{"formula": "AlIn3N4", "sg": "P-43m", "xc": "r2SCAN", "density [g/cm³]": 6.284, "mean distance to the nearest neighbour [Å]": 2.008, "lattice constant a [Å]": 4.834, "mean distance from the Al site to its 4 nearest neighbours [Å]": 1.917}
{"formula": "V4CrMo5", "sg": "Amm2", "xc": "r2SCAN", "density [g/cm³]": 8.621, "mean distance to the nearest neighbour [Å]": 2.627, "lattice constant a [Å]": 4.314, "lattice constant b [Å]": 4.313, "lattice constant c [Å]": 15.23, "mean distance from Cr to its 8 nearest neighbours [Å]": 2.630}
{"formula": "Mn4Rh4BiSb3", "sg": "P-43m", "xc": "r2SCAN", "density [g/cm³]": 8.650, "mean distance to the nearest neighbour [Å]": 2.638, "lattice constant a [Å]": 6.140, "mean distance from Sb to its 4 nearest neighbours [Å]": 2.638, "mean distance from Bi to its 4 nearest neighbours [Å]": 2.722}
{"formula": "BaZn4La", "sg": "F-43m", "xc": "r2SCAN", "density [g/cm³]": 6.560, "mean distance to the nearest neighbour [Å]": 3.012, "lattice constant a [Å]": 8.166, "mean distance from the Zn site to its 6 nearest neighbours [Å]": 2.887}
{"formula": "TiAg", "sg": "P-6m2", "case": "1 + 1 superlattice", "xc": "PBEsol", "density [g/cm³]": 7.880, "mean distance to the nearest neighbour [Å]": 2.803, "lattice constant a [Å]": 2.803, "lattice constant c [Å]": 4.821, "mean distance from Ti to its 12 nearest neighbours [Å]": 2.854, "mean distance from Ag to its 12 nearest neighbours [Å]": 2.854}
{"formula": "Pt4Pd4MgCd", "sg": "C2/m", "xc": "r2SCAN", "density [g/cm³]": 14.38, "mean distance to the nearest neighbour [Å]": 2.753, "lattice constant a [Å]": 4.879, "lattice constant b [Å]": 13.86, "lattice constant c [Å]": 4.879, "β of the conventional cell [°]": 109.9}
{"formula": "Sn2Mg2S3Se", "sg": "Pmm2", "xc": "HSE06", "density [g/cm³]": 3.309, "mean distance to the nearest neighbour [Å]": 2.575, "lattice constant a [Å]": 4.191, "lattice constant b [Å]": 4.343, "lattice constant c [Å]": 12.72, "mean distance from the Sn site to its 4 nearest neighbours [Å]": 2.822}
{"formula": "Pb3P4", "sg": "P-43m", "xc": "r2SCAN", "density [g/cm³]": 6.394, "mean distance to the nearest neighbour [Å]": 2.647, "lattice constant a [Å]": 5.785, "mean distance from the Pb site to its 4 nearest neighbours [Å]": 2.647}
{"formula": "BaPtCuGe2", "sg": "I-4m2", "xc": "r2SCAN", "density [g/cm³]": 8.325, "mean distance to the nearest neighbour [Å]": 2.687, "lattice constant a [Å]": 4.354, "lattice constant c [Å]": 11.39, "mean distance from the Cu site to its 4 nearest neighbours [Å]": 2.485}
{"formula": "c-boron nitride", "case": "+1% uniaxial strain along [001]", "xc": "r2SCAN", "density [g/cm³]": 3.482, "mean distance to the nearest neighbour [Å]": 1.567, "shortest distance from B to its first shell of neighbours [Å]": 1.567, "longest distance from B to its first shell of neighbours [Å]": 1.567, "mean transverse strain [%]": -0.169, "measured": "unstrained BN (cubic (β), F-43m): density = 3480 kg/m³, or 3.48 g/cm³"}
{"formula": "MgRh2In", "sg": "R-3m", "xc": "r2SCAN", "density [g/cm³]": 9.196, "mean distance to the nearest neighbour [Å]": 2.725, "lattice constant a [Å]": 4.449, "lattice constant c [Å]": 10.90, "mean distance from the Mg site to its 8 nearest neighbours [Å]": 2.725}
{"formula": "Ba2LaBiO6", "sg": "Fm-3m", "xc": "r2SCAN", "density [g/cm³]": 6.900, "mean distance to the nearest neighbour [Å]": 2.325, "lattice constant a [Å]": 8.844, "mean distance from the La site to its 6 nearest neighbours [Å]": 2.326}
{"formula": "LaPd2Au", "sg": "R-3m", "xc": "r2SCAN", "density [g/cm³]": 10.71, "mean distance to the nearest neighbour [Å]": 2.775, "lattice constant a [Å]": 4.631, "lattice constant c [Å]": 13.74, "mean distance from the La site to its 2 nearest neighbours [Å]": 2.884}
{"formula": "Pb2HfTiO6", "sg": "Cm", "xc": "PBEsol", "density [g/cm³]": 8.756, "mean distance to the nearest neighbour [Å]": 2.052, "lattice constant a [Å]": 11.02, "lattice constant b [Å]": 5.387, "lattice constant c [Å]": 5.401, "β of the conventional cell [°]": 119.3}
{"formula": "HfVSi2C4", "sg": "P3m1", "xc": "r2SCAN", "density [g/cm³]": 5.803, "mean distance to the nearest neighbour [Å]": 1.926, "lattice constant a [Å]": 3.211, "lattice constant c [Å]": 10.69, "mean distance from the V site to its 4 nearest neighbours [Å]": 1.958}
{"formula": "Mn2OsSi", "sg": "Pmmm", "xc": "PBEsol", "remark": "doubtful", "density [g/cm³]": 11.41, "mean distance to the nearest neighbour [Å]": 2.477, "lattice constant a [Å]": 2.892, "lattice constant b [Å]": 4.022, "lattice constant c [Å]": 4.107, "mean distance from the Os site to its 8 nearest neighbours [Å]": 2.494}
{"formula": "La4O4BrClI2", "sg": "I4mm", "xc": "HSE06", "density [g/cm³]": 5.327, "mean distance to the nearest neighbour [Å]": 2.706, "lattice constant a [Å]": 5.793, "lattice constant c [Å]": 18.37, "mean distance from Cl to its 8 nearest neighbours [Å]": 3.264, "mean distance from Br to its 8 nearest neighbours [Å]": 3.402}
{"formula": "Nb2Rh2BiSb", "sg": "P-4m2", "xc": "r2SCAN", "density [g/cm³]": 9.803, "mean distance to the nearest neighbour [Å]": 2.687, "mean distance from Sb to its 4 nearest neighbours [Å]": 2.639, "mean distance from Bi to its 4 nearest neighbours [Å]": 2.782}
{"formula": "Ca2AgIn", "sg": "P4/mmm", "xc": "r2SCAN", "density [g/cm³]": 4.702, "mean distance to the nearest neighbour [Å]": 3.236, "mean distance from the Ag site to its 8 nearest neighbours [Å]": 3.204}
{"formula": "Hf2N2S", "sg": "Immm", "xc": "r2SCAN", "density [g/cm³]": 8.426, "mean distance to the nearest neighbour [Å]": 2.222, "lattice constant a [Å]": 3.495, "lattice constant b [Å]": 4.119, "lattice constant c [Å]": 11.42, "mean distance from the S site to its 4 nearest neighbours [Å]": 2.648}
{"formula": "cubic perovskite SrFeO3", "sg": "Pm-3m", "xc": "r2SCAN", "density [g/cm³]": 5.674, "mean distance to the nearest neighbour [Å]": 2.072, "lattice constant a [Å]": 3.827, "mean distance from the Sr site to its 12 nearest neighbours [Å]": 2.706, "measured": "density = 5.488 g/cm³ (perovskite, from unit-cell volume), a = 3.869 Å (perovskite, cubic or pseudocubic cell)"}
{"formula": "In2Al2AsBi3", "sg": "R3m", "xc": "r2SCAN", "density [g/cm³]": 6.250, "mean distance to the nearest neighbour [Å]": 2.689, "lattice constant a [Å]": 4.524, "lattice constant c [Å]": 44.30, "mean distance from the Bi site to its 4 nearest neighbours [Å]": 2.808}
{"formula": "MoNb5N6", "sg": "P-62m", "xc": "r2SCAN", "density [g/cm³]": 8.459, "mean distance to the nearest neighbour [Å]": 2.192, "lattice constant a [Å]": 5.116, "lattice constant c [Å]": 5.582, "mean distance from the Mo site to its 6 nearest neighbours [Å]": 2.183}
{"formula": "Sc3AuGa2AlGe2", "sg": "Amm2", "xc": "r2SCAN", "density [g/cm³]": 6.619, "mean distance to the nearest neighbour [Å]": 2.648, "lattice constant a [Å]": 4.080, "lattice constant b [Å]": 12.09, "lattice constant c [Å]": 6.546, "mean distance from the Au site to its 9 nearest neighbours [Å]": 2.705}
{"formula": "lanthanum vanadate", "sg": "I41/a", "xc": "HSE06", "density [g/cm³]": 5.250, "mean distance to the nearest neighbour [Å]": 1.840, "lattice constant a [Å]": 5.185, "lattice constant c [Å]": 11.95, "mean distance from La to its 8 nearest neighbours [Å]": 2.525}
{"formula": "Nb2BC", "sg": "Amm2", "xc": "r2SCAN", "density [g/cm³]": 7.915, "mean distance to the nearest neighbour [Å]": 2.106, "lattice constant a [Å]": 3.095, "lattice constant b [Å]": 3.288, "lattice constant c [Å]": 8.602, "mean distance from the Nb site to its 7 nearest neighbours [Å]": 2.407}
{"formula": "HfGaAl2", "sg": "P4/mmm", "xc": "r2SCAN", "density [g/cm³]": 7.542, "mean distance to the nearest neighbour [Å]": 2.864, "lattice constant a [Å]": 4.054, "lattice constant c [Å]": 4.047, "mean distance from the Ga site to its 12 nearest neighbours [Å]": 2.865}
{"formula": "MnNiPdS6", "sg": "P312", "xc": "r²SCAN+rVV10", "remark": "not the ground state", "density [g/cm³]": 4.276, "mean distance to the nearest neighbour [Å]": 2.289, "lattice constant a [Å]": 5.887, "lattice constant c [Å]": 5.336, "mean distance from the S site to its 3 nearest neighbours [Å]": 2.327}
{"formula": "SnGe2Pb2", "sg": "Imm2", "xc": "r2SCAN", "density [g/cm³]": 6.925, "mean distance to the nearest neighbour [Å]": 2.714, "lattice constant a [Å]": 4.412, "lattice constant b [Å]": 4.475, "lattice constant c [Å]": 32.96, "mean distance from the Pb site to its 4 nearest neighbours [Å]": 2.895}
{"formula": "Ba2Cd2Cu4ZnHg", "sg": "C222", "xc": "PBEsol", "density [g/cm³]": 7.871, "mean distance to the nearest neighbour [Å]": 2.720, "lattice constant a [Å]": 6.234, "lattice constant b [Å]": 11.02, "lattice constant c [Å]": 6.263, "mean distance from Zn to its 4 nearest neighbours [Å]": 2.592}
{"formula": "Si3Te4", "sg": "R-3m", "xc": "r²SCAN+rVV10", "density [g/cm³]": 5.542, "mean distance to the nearest neighbour [Å]": 2.746, "lattice constant a [Å]": 3.942, "lattice constant c [Å]": 39.73, "mean distance from the Si site to its 6 nearest neighbours [Å]": 2.814}
{"formula": "Ni2AlGa", "sg": "P4/mmm", "xc": "r2SCAN", "density [g/cm³]": 7.521, "mean distance to the nearest neighbour [Å]": 2.486, "lattice constant a [Å]": 4.020, "lattice constant c [Å]": 2.925, "mean distance from the Ni site to its 8 nearest neighbours [Å]": 2.486}